## AlN (space group P6_3/mmc)
DFT (PBEsol) results
remark: doubtful: it includes the strain energy of another functional's geometry
E − E_WZ: 270.7 meV atom⁻¹

## c-BN
DFT (PBEsol) results
E − E_WZ: -17.11 meV atom⁻¹

## InN (space group P63/mmc)
PBE+SOC results
E − E_WZ: 352.9 meV atom⁻¹